Calculated properties

Mg3Rh2Zn4 (C2/m), (100) surface, 16.6 Å film by BLYP → density of states N(E) averaged over approximately EF ± 0.2 eV 0.347 states/eV per atom
Ga5P2As2Sb (100) (C2, no. 5), 13.4 Å thick film by r²SCAN → surface energy σ 1.09 J m⁻²
Ga2Zn2Ca2Ba (11-20) (R-3m, no. 166), 11.4 Å thick film by r²SCAN+SOC → WF 3.18 eV
Sr2Ca3Bi2O2 (P-4m2) by GGA-PBEsol → heat of formation -1.81 eV/atom
Sn4GeSi3 (R3m, no. 160), neutral v_Si center (next to 3 Ge and 1 Si), 32 atoms per supercell, pure elements as reference by GGA-PBEsol → formation energy E_f 1.49 eV
Pd3Zr3GeSi2 (Imm2, no. 44) by SevenNet-l3i5 (machine-learned potential) → heat of formation -0.77 eV/atom
Ir8Ru (I4/mmm, no. 139) by SevenNet-0 (machine-learned potential) → lowest Γ-point phonon frequency excluding acoustic modes (imaginary reported as negative) 12.91 1/cm
Al6AuBa (P4/mmm, no. 123), neutral Al_i center, 32 atoms per supercell, pure elements as reference by r²SCAN → formation energy E_f 1.32 eV
NbW2Mo8 (C2/m), (100) surface, 16.8 Å film by BLYP → density of states N(E) averaged over approximately EF ± 0.2 eV 0.731 states/eV per atom
BiZr (001) (P213, no. 198), 5.8 Å thick film by r²SCAN → surface energy σ 0.39 J m⁻²
WMo2VSe8 (Pmm2), neutral Se vacancy (next to 1 Mo and 2 V), 24-atom cell, from the pure elements by MS-PBEl (remark: doubtful: it includes the strain energy of another functional's geometry) → formation energy E_f 2.05 eV
Rh5LaSrAs2 (P4/mmm, no. 123), Ce_La center, 1-in-4 replacement by r²SCAN → density of states N(E) averaged over approximately EF ± 0.4 eV 0.464 states/eV per atom
InAl2P2Sb (P3m1), (11-20) surface, 8.1 Å film by DFT-LDA (remark: doubtful: it includes the strain energy of another functional's geometry) → surface energy σ 0.59 J m⁻²
YB2C2 (101) (I4/mcm, no. 140), 6.4 Å thick film by r²SCAN → WF 3.02 eV
Al3In2Sb5 (I-4m2, no. 119) by GGA-PBEsol → heat of formation -0.09 eV/atom
FeLaCN (P4/nmm, no. 129), Co_Fe center, 1-in-8 replacement by r²SCAN → cell parameter a 3.625 Å, c-axis lattice parameter 7.412 Å, doped-site bond distance d_avg, averaged over the 4 nearest neighbours 2.092 Å, volumetric strain based on volume per atom -0.111 %
SnGeSe3 (P21/c, no. 14) by DSH → calculated maximum gap around the Fermi energy 1.674 eV, calculated gap between the highest occupied and lowest unoccupied levels 1.674 eV
Y2SrF8 (001) (C2, no. 5), 10.3 Å thick film by HSE → electron affinity (EA) 1.12 eV
AgTe3I (Pmna, no. 53), S_Te center (3-fold site), 1-in-24 replacement by r²SCAN → substitutional energy 0.12 eV
Ta3As (110) (I-4, no. 82), 14.5 Å thick film by GGA-PBEsol → surface energy σ 2.03 J m⁻²
Zn6S5Se (P31m, no. 157), neutral v_Zn center (site 2 of 3), calculated in a cell of 36 atoms by r²SCAN+D4 (remark: doubtful: the moment doesn't fit the electron count, so bands are partly filled on this k-mesh) → calculated maximum gap around the Fermi energy 2.484 eV, calculated gap between the highest occupied and lowest unoccupied levels 0.000 eV
Ga2Au (I4/mmm, no. 139), Zn_Ga center, doped at 1 in 16, biaxially strained by -1% in the (001) plane by vdW-DF-C09 → density of states N(E) averaged over approximately EF ± 0.4 eV 0.301 states/eV per atom
Ni4TiZrHfAs4 (Pm, no. 6) by r²SCAN → heat of formation -0.82 eV/atom
CaLa2Zn (P4mm), neutral Zn vacancy, 32-atom cell by r²SCAN → mean outward relaxation of the nearest neighbours around the defect -0.032 Å, maximum host-atom displacement Δr_max 0.301 Å